Calculated properties

r2SCAN+D4 predicts that AlPS4 (I-4) (-2% biaxial strain in the (001) plane) has a computed band gap of 2.7 eV.